Relaxed structures from a DFT study of an O vacancy near the interface of amorphous Al2O3 on monolayer MoS2

They can include metastable forms and reference structures, such as a clean host or a free molecule. Learned potentials proposed many of the starting structures, and made any amorphous part.

A periodic cell (Al60H8Mo16O93S32, charge +2), relaxed in HSE06+D3(BJ):
209
Lattice="12.6898 0 0 0 10.9897 0 0 0 19.6064" pbc="T T T"
S 3.52 1.783 1.544
S 6.687 1.782 1.54
S 5.1 4.528 1.542
S 8.27 4.53 1.541
S 11.447 4.535 1.543
S 0.341 7.282 1.54
S 3.521 7.268 1.543
S 9.848 7.285 1.548
S 5.107 10.018 1.545
S 0.315 1.793 1.613
S 9.858 1.78 1.553
S 1.918 4.53 1.558
S 6.684 7.274 1.55
S 1.938 10.019 1.571
S 8.27 10.019 1.55
S 11.416 10.022 1.571
Mo 1.936 0.875 3.09
Mo 5.103 0.865 3.078
Mo 8.265 0.863 3.081
Mo 11.431 0.858 3.108
Mo 0.333 3.633 3.111
Mo 3.517 3.612 3.083
Mo 6.686 3.612 3.082
Mo 9.859 3.625 3.082
Mo 1.93 6.367 3.082
Mo 5.1 6.353 3.087
Mo 8.269 6.356 3.083
Mo 11.444 6.368 3.074
Mo 0.326 9.104 3.088
Mo 3.529 9.095 3.084
Mo 6.688 9.106 3.089
Mo 9.848 9.109 3.102
S 0.342 1.787 4.636
S 3.527 1.78 4.612
S 6.682 1.782 4.621
S 9.845 1.794 4.613
S 1.936 4.542 4.627
S 5.102 4.521 4.623
S 8.27 4.526 4.623
S 11.432 4.561 4.614
S 0.34 7.274 4.621
S 3.517 7.269 4.625
S 6.685 7.271 4.627
S 9.855 7.27 4.622
S 1.926 10.012 4.59
S 5.103 10.025 4.623
S 8.263 10.028 4.634
S 11.438 10.015 4.641
H 2.039 10.665 6.615
H 8.92 1.538 6.921
H 8.567 6.999 6.872
H 3.251 2.259 7.346
O 11.479 3.413 7.264
O 2.297 2.596 7.391
O 2.3 10.902 7.516
O 12.351 0.589 7.832
O 9.395 1.488 7.75
O 4.774 2.04 7.827
O 8.662 6.847 7.821
O 11.737 6.465 7.882
O 0.82 8.854 7.862
O 10.622 9.028 7.882
Al 11.15 1.922 8.014
O 6.748 4.536 7.98
O 1.184 5.294 8.007
Al 12.144 4.724 8.121
O 4.003 4.816 8.052
Al 0.899 7.1 8.247
Al 1.325 1.309 8.27
O 2.828 7.559 8.298
Al 12.08 9.827 8.273
Al 5.368 3.597 8.395
Al 2.393 4.086 8.366
Al 10.33 7.435 8.386
O 4.623 9.899 8.44
Al 2.579 9.361 8.471
Al 7.223 6.032 8.605
O 5.738 7.134 8.613
Al 5.243 0.607 8.705
Al 4.081 6.426 8.75
O 6.896 1.076 9.16
O 0.522 2.694 9.259
Al 8.649 1.392 9.4
Al 5.597 8.735 9.378
O 2.333 1.101 9.727
O 10.696 1.899 9.759
O 11.71 4.641 9.856
O 0.447 7.294 9.977
O 2.752 3.814 10.074
O 10.273 6.998 10.145
O 12.13 9.934 10.077
O 5.374 3.453 10.212
O 2.218 9.636 10.244
O 9.361 10.949 10.187
O 7.725 6.064 10.299
O 6.92 9.356 10.295
O 4.902 0.57 10.52
O 3.819 6.167 10.514
Al 11.846 6.25 10.511
Al 1.751 2.513 10.624
O 8.068 2.566 10.631
Al 11.868 2.977 10.639
Al 11.096 0.224 10.792
Al 3.17 0.141 10.935
Al 6.283 1.927 10.865
O 4.681 8.602 10.875
Al 0.652 8.833 10.926
Al 4.075 4.459 11.102
Al 8.262 10.051 11.165
O 12.448 1.234 11.416
Al 8.96 7.053 11.436
Al 3.462 7.579 11.589
Al 6.806 5.546 11.696
Al 5.65 9.996 11.73
O 0.593 3.349 11.803
O 9.218 8.754 11.882
O 7.11 0.194 12.028
Al 8.875 3.112 12.034
O 10.59 3.499 11.997
O 2.574 1.693 12.133
O 1.799 7.911 12.135
O 12.465 5.783 12.181
O 5.338 4.936 12.361
O 12.11 8.435 12.354
O 3.908 10.363 12.405
O 10.571 10.781 12.515
O 5.954 2.328 12.636
O 2.919 4.368 12.613
O 7.5 6.867 12.615
O 7.807 4.348 12.709
O 9.822 6.055 12.729
Al 0.706 1.62 12.87
Al 11.088 4.9 12.921
Al 1.078 4.422 13.108
Al 0.488 7.185 13.128
Al 10.603 9.089 13.089
O 8.855 1.858 13.235
O 4.048 7.145 13.244
O 6.201 9.105 13.201
Al 7.114 1.296 13.632
Al 3.205 2.71 13.641
O 1.352 0.063 13.683
Al 10.313 1.025 13.703
Al 6.105 3.851 13.768
Al 8.2 5.794 13.818
Al 3.096 10.816 13.83
Al 3.498 5.587 13.932
O 11.969 1.575 14.088
O 1.45 2.891 14.13
O 1.563 5.873 14.077
Al 4.899 8.404 14.126
O 12.09 4.379 14.291
O 4.327 3.893 14.53
O 9.502 8.491 14.504
O 3.721 1.266 14.618
O 12.121 7.121 14.692
Al 7.394 9.231 14.708
O 6.735 5.341 14.8
O 6.931 10.971 14.817
O 6.914 2.66 14.862
O 3.637 9.487 14.884
O 11.702 9.723 14.854
Al 0.236 10.948 15.036
O 9.766 0.389 15.199
O 9.257 5.767 15.212
Al 12.515 2.823 15.388
O 6.026 8.259 15.458
Al 10.413 7.064 15.553
Al 0.106 5.622 15.709
O 3.748 5.978 15.669
Al 12.588 8.392 16.022
Al 10.013 9.735 16.021
O 1.175 9.626 16.09
O 0.461 1.273 16.231
O 10.693 2.882 16.228
Al 4.078 1.375 16.367
Al 4.191 4.369 16.386
Al 9.883 4.487 16.389
O 8.217 9.59 16.359
O 0.675 4.072 16.452
Al 2.895 9.514 16.476
Al 6.957 2.698 16.632
Al 6.926 5.34 16.599
O 11.192 5.657 16.573
O 1.05 6.989 16.6
Al 7.068 0.006 16.659
Al 9.824 1.373 16.655
O 3.264 2.876 16.746
O 10.932 8.303 16.727
O 5.72 1.285 16.885
O 5.77 4.034 16.995
O 8.254 4.154 16.973
Al 2.74 6.634 16.979
O 8.145 1.42 17.146
O 2.999 0.163 17.173
Al 5.628 8.081 17.153
O 3.692 8.143 17.287
O 10.546 10.952 17.442
Al 1.341 0.743 17.646
Al 1.945 3.7 17.577
O 6.444 6.665 17.574
O 5.996 9.763 17.708
O 2.929 5.113 17.83
H 11.299 10.801 18.042
H 5.525 10.153 18.45
O 1.481 2.307 18.56
O 0.317 10.706 18.557
H 0.59 10.203 19.323
H 0.954 2.301 19.382

A periodic cell (Al60H8Mo16O93S32, charge +1, net moment 1 μB), relaxed in HSE06+D3(BJ):
209
Lattice="12.6898 0 0 0 10.9897 0 0 0 19.6064" pbc="T T T"
S 0.416 1.748 1.637
S 3.621 1.739 1.571
S 6.788 1.738 1.571
S 9.958 1.736 1.579
S 2.022 4.484 1.585
S 5.202 4.482 1.571
S 8.372 4.484 1.569
S 11.55 4.487 1.567
S 0.445 7.234 1.559
S 3.626 7.223 1.568
S 6.787 7.229 1.578
S 9.95 7.239 1.571
S 2.042 9.974 1.587
S 5.21 9.976 1.572
S 8.371 9.976 1.576
S 11.516 9.977 1.59
Mo 2.036 0.829 3.112
Mo 5.202 0.82 3.108
Mo 8.368 0.819 3.11
Mo 11.533 0.812 3.129
Mo 0.436 3.588 3.136
Mo 3.617 3.567 3.112
Mo 6.788 3.568 3.112
Mo 9.963 3.579 3.108
Mo 2.032 6.322 3.105
Mo 5.202 6.307 3.115
Mo 8.374 6.311 3.109
Mo 11.547 6.322 3.096
Mo 3.631 9.05 3.107
Mo 0.428 9.058 3.103
Mo 6.791 9.063 3.115
Mo 9.951 9.064 3.125
S 3.622 1.734 4.641
S 9.952 1.748 4.64
S 11.537 4.517 4.639
S 0.441 7.231 4.641
S 9.964 7.226 4.644
S 2.025 9.963 4.608
S 5.203 9.979 4.65
S 0.441 1.74 4.659
S 6.784 1.737 4.651
S 2.036 4.5 4.654
S 5.202 4.476 4.652
S 8.375 4.482 4.651
S 3.617 7.225 4.651
S 6.789 7.227 4.651
S 8.368 9.982 4.661
S 11.544 9.969 4.66
H 1.969 10.673 6.619
H 8.367 7.016 6.788
H 8.87 1.659 6.952
O 11.408 3.478 7.31
H 3.194 2.291 7.35
O 2.237 2.617 7.393
O 2.219 10.909 7.521
O 8.542 6.887 7.727
O 10.564 9.094 7.729
O 12.293 0.634 7.838
O 9.349 1.562 7.773
O 4.724 2.054 7.807
O 11.664 6.503 7.751
O 0.734 8.864 7.898
Al 11.111 1.98 8.049
O 6.666 4.564 7.981
O 3.907 4.822 8.059
O 1.093 5.319 8.076
Al 12.038 4.8 8.188
Al 10.258 7.491 8.222
Al 1.27 1.333 8.276
Al 0.75 7.106 8.313
O 2.734 7.574 8.342
Al 11.995 9.862 8.256
Al 5.286 3.617 8.397
Al 2.285 4.092 8.413
O 4.562 9.926 8.413
Al 2.476 9.367 8.486
Al 7.135 6.073 8.586
O 5.64 7.153 8.571
Al 5.187 0.627 8.701
Al 3.989 6.433 8.758
O 6.847 1.111 9.162
O 0.49 2.752 9.265
Al 5.513 8.749 9.341
Al 8.595 1.443 9.411
O 2.284 1.109 9.72
O 10.682 1.936 9.793
O 11.589 4.716 9.916
O 10.123 7.138 9.93
O 0.223 7.278 10.021
O 2.719 3.809 10.098
O 12.036 9.943 10.054
O 9.319 0.01 10.174
O 5.317 3.44 10.203
O 6.855 9.369 10.235
O 7.611 6.145 10.293
O 2.132 9.653 10.251
O 4.845 0.573 10.504
O 3.772 6.169 10.522
Al 1.712 2.508 10.64
O 8.033 2.6 10.653
Al 11.839 3.046 10.669
Al 11.544 6.309 10.74
Al 11.073 0.269 10.788
Al 3.117 0.148 10.939
Al 6.234 1.935 10.859
O 4.621 8.605 10.851
Al 0.56 8.817 10.906
Al 4.053 4.469 11.11
Al 8.188 10.086 11.093
Al 8.926 7.102 11.301
O 12.473 1.212 11.405
Al 3.42 7.576 11.599
Al 6.854 5.553 11.75
Al 5.603 9.983 11.708
O 0.585 3.323 11.822
O 9.138 8.796 11.807
O 7.042 0.202 11.983
O 2.569 1.683 12.129
Al 8.885 3.093 12.064
O 10.606 3.439 12.063
O 1.757 7.918 12.123
O 10.193 6.16 12.157
O 5.358 4.941 12.341
O 12.565 5.713 12.267
O 12.047 8.414 12.33
O 3.886 10.354 12.398
O 10.574 10.791 12.508
O 5.901 2.318 12.625
O 2.912 4.388 12.621
O 7.833 4.342 12.727
O 7.69 6.799 12.691
Al 0.699 1.62 12.876
Al 11.028 4.879 13.025
Al 10.515 9.08 12.97
Al 1.049 4.453 13.101
Al 0.468 7.181 13.127
O 6.213 9.059 13.143
O 8.822 1.795 13.212
O 4.032 7.146 13.249
Al 7.085 1.267 13.605
Al 3.185 2.711 13.637
O 1.362 0.058 13.699
Al 10.319 1.035 13.707
Al 6.037 3.808 13.757
Al 3.102 10.814 13.835
Al 3.462 5.596 13.964
Al 8.115 5.697 13.983
O 11.987 1.559 14.107
O 1.461 2.881 14.135
O 1.583 5.876 14.147
Al 4.925 8.398 14.113
O 12.174 4.354 14.305
O 9.512 8.58 14.434
O 4.298 3.89 14.535
O 3.727 1.268 14.615
O 12.129 7.176 14.683
Al 7.476 9.188 14.682
O 6.868 2.614 14.832
O 6.612 5.262 14.794
O 6.953 10.922 14.778
O 3.679 9.494 14.888
O 11.727 9.777 14.966
Al 0.263 10.984 15.064
O 9.775 0.428 15.213
Al 12.54 2.84 15.401
O 6.076 8.228 15.425
O 8.863 6.176 15.506
Al 10.346 7.136 15.583
Al 0.125 5.639 15.655
O 3.775 5.989 15.691
Al 12.592 8.42 16.022
Al 10.066 9.791 16.02
Al 9.846 4.47 16.135
O 1.215 9.635 16.124
O 10.735 2.883 16.221
O 0.51 1.301 16.255
O 8.264 9.589 16.349
Al 4.097 1.389 16.356
Al 4.241 4.386 16.401
O 11.118 5.654 16.366
O 0.677 4.104 16.485
Al 2.931 9.523 16.479
Al 6.966 2.689 16.6
Al 7.001 5.365 16.575
O 1.038 6.997 16.62
Al 7.097 10.979 16.619
Al 9.837 1.411 16.665
O 10.93 8.325 16.75
O 3.301 2.894 16.76
O 8.277 4.086 16.838
O 5.737 1.264 16.862
O 5.817 4.039 17.014
Al 2.737 6.641 16.981
O 8.149 1.41 17.135
Al 5.647 8.061 17.119
O 3.04 0.172 17.187
O 3.712 8.144 17.286
O 10.558 0.008 17.473
Al 1.969 3.721 17.572
O 6.435 6.644 17.58
Al 1.387 0.757 17.659
O 6.019 9.747 17.667
O 2.945 5.133 17.853
H 11.322 10.854 18.055
H 5.509 10.162 18.366
O 1.537 2.325 18.575
O 0.357 10.759 18.607
H 0.643 10.16 19.293
H 1.002 2.317 19.388

A periodic cell (Al60H8Mo16O93S32), relaxed in HSE06+D3(BJ):
209
Lattice="12.6898 0 0 0 10.9897 0 0 0 19.6064" pbc="T T T"
S 0.416 7.179 1.542
S 0.391 1.709 1.619
S 3.593 1.694 1.555
S 6.761 1.691 1.558
S 9.929 1.689 1.567
S 1.992 4.433 1.582
S 5.171 4.432 1.559
S 8.344 4.435 1.559
S 11.524 4.436 1.559
S 3.597 7.171 1.552
S 6.759 7.179 1.564
S 9.922 7.19 1.559
S 2.015 9.923 1.565
S 5.182 9.926 1.556
S 8.344 9.93 1.563
S 11.487 9.932 1.571
Mo 2.007 0.78 3.092
Mo 5.175 0.772 3.092
Mo 8.341 0.772 3.1
Mo 11.507 0.767 3.114
Mo 0.41 3.539 3.131
Mo 3.588 3.519 3.104
Mo 6.758 3.519 3.101
Mo 9.934 3.528 3.099
Mo 2.004 6.272 3.092
Mo 5.173 6.259 3.101
Mo 8.345 6.264 3.097
Mo 11.519 6.273 3.084
Mo 0.399 9.009 3.081
Mo 3.603 8.999 3.09
Mo 6.764 9.014 3.101
Mo 9.924 9.017 3.11
S 0.415 1.688 4.647
S 3.594 1.68 4.624
S 6.754 1.687 4.638
S 9.924 1.696 4.636
S 5.173 4.429 4.642
S 8.346 4.433 4.64
S 2.009 4.455 4.648
S 11.508 4.468 4.631
S 0.414 7.186 4.625
S 3.589 7.178 4.637
S 6.76 7.18 4.638
S 9.936 7.181 4.631
S 1.993 9.911 4.582
S 5.174 9.931 4.633
S 8.341 9.934 4.647
S 11.52 9.923 4.641
H 2.016 10.589 6.565
H 8.349 6.96 6.795
H 9.241 2.237 7.199
H 3.263 2.324 7.294
O 2.293 2.614 7.326
O 11.373 3.539 7.361
O 2.317 10.866 7.439
O 11.662 6.589 7.71
O 8.525 6.882 7.739
O 10.566 9.141 7.674
O 4.749 2.023 7.765
O 12.387 0.633 7.853
O 9.554 1.712 7.937
O 0.766 8.888 7.871
O 6.636 4.554 8.03
O 3.842 4.765 8.124
Al 12.011 4.908 8.14
O 1.078 5.337 8.075
Al 1.398 1.284 8.185
Al 10.243 7.553 8.209
Al 12.013 9.873 8.227
Al 11.399 2.088 8.28
Al 0.782 7.139 8.311
O 2.737 7.559 8.322
Al 5.244 3.593 8.405
O 4.567 9.879 8.429
Al 2.177 4.016 8.475
Al 2.53 9.358 8.476
Al 7.122 6.065 8.627
O 5.612 7.118 8.596
Al 5.17 0.598 8.688
Al 3.953 6.391 8.776
O 6.839 1.066 9.123
O 0.528 2.741 9.11
Al 8.55 1.414 9.38
Al 5.528 8.714 9.372
O 2.38 1.094 9.647
O 11.568 4.857 9.876
O 10.11 7.227 9.914
O 10.963 1.966 10.043
O 0.252 7.314 10.012
O 12.039 9.904 10.011
O 9.387 0.077 10.16
O 5.234 3.359 10.19
O 2.592 3.733 10.168
O 6.895 9.348 10.229
O 2.181 9.644 10.237
O 7.602 6.194 10.328
O 4.87 0.53 10.497
O 3.699 6.144 10.531
Al 1.562 2.34 10.627
O 8.027 2.59 10.615
Al 11.282 0.3 10.825
Al 6.21 1.915 10.845
Al 11.703 3.38 10.799
Al 11.54 6.437 10.783
Al 3.134 0.146 10.946
O 4.661 8.554 10.894
Al 0.599 8.852 10.901
Al 3.98 4.425 11.099
Al 8.241 10.125 11.051
Al 8.927 7.168 11.32
O 0.256 0.884 11.38
Al 3.427 7.546 11.633
Al 5.639 9.955 11.725
O 0.466 3.234 11.826
Al 6.851 5.624 11.808
O 9.164 8.862 11.826
O 7.066 0.184 11.969
O 2.623 1.677 12.144
Al 8.826 3.106 12.055
O 10.504 3.613 12.111
O 10.24 6.288 12.131
O 1.772 7.933 12.137
O 5.341 4.941 12.266
O 12.559 5.709 12.251
O 12.062 8.418 12.297
O 3.921 10.353 12.413
O 10.686 10.836 12.487
O 5.917 2.292 12.6
O 2.866 4.39 12.635
O 7.768 4.335 12.703
O 7.755 6.806 12.748
Al 0.786 1.532 12.916
Al 10.557 9.116 12.989
Al 0.976 4.438 13.076
Al 0.467 7.171 13.117
O 8.842 1.785 13.179
Al 10.846 5.016 13.205
O 6.218 9.032 13.162
O 4.017 7.126 13.313
Al 7.098 1.245 13.591
Al 3.198 2.726 13.606
Al 10.343 1.044 13.698
Al 6.1 3.819 13.677
O 1.437 0.041 13.803
Al 3.172 10.846 13.862
Al 3.377 5.595 14.004
O 12.019 1.551 14.061
O 1.467 2.874 14.12
Al 8.204 5.697 14.076
O 1.546 5.874 14.135
Al 4.923 8.406 14.138
O 12.155 4.356 14.299
O 9.491 8.653 14.435
O 4.349 3.894 14.462
O 3.751 1.318 14.645
O 12.104 7.168 14.646
Al 7.499 9.149 14.715
O 6.886 2.608 14.79
O 6.608 5.252 14.764
O 6.962 10.906 14.769
O 3.684 9.513 14.915
O 11.733 9.765 14.914
Al 0.281 10.954 15.103
O 9.786 0.428 15.191
Al 12.584 2.838 15.369
O 6.048 8.244 15.461
Al 0.079 5.65 15.641
O 8.53 6.53 15.684
Al 10.18 7.134 15.675
O 3.645 5.861 15.795
Al 9.907 4.378 15.893
Al 12.554 8.39 15.981
Al 10.05 9.797 15.999
O 0.508 1.307 16.25
O 10.793 2.833 16.155
Al 4.443 4.337 16.226
O 1.169 9.633 16.193
O 11.025 5.664 16.333
Al 4.101 1.447 16.392
O 8.261 9.622 16.384
Al 7.043 2.748 16.547
O 0.689 4.118 16.453
Al 7.125 5.502 16.538
Al 2.902 9.537 16.489
Al 7.087 0.019 16.606
Al 9.86 1.409 16.644
O 0.979 7.009 16.595
O 8.363 4.118 16.695
O 10.906 8.341 16.738
O 3.378 3.023 16.802
O 5.755 1.312 16.853
O 5.936 4.086 17.01
O 8.174 1.438 17.11
Al 2.65 6.623 17.09
Al 5.6 8.072 17.148
O 3.024 0.212 17.183
O 3.66 8.142 17.288
O 10.583 0.014 17.451
Al 1.986 3.832 17.59
O 6.354 6.643 17.617
Al 1.377 0.8 17.668
O 5.977 9.776 17.662
H 11.347 10.873 18.036
O 2.626 5.299 18.184
H 5.491 10.198 18.373
O 1.553 2.376 18.544
O 0.351 10.852 18.674
H 0.617 10.076 19.16
H 1.038 2.381 19.365
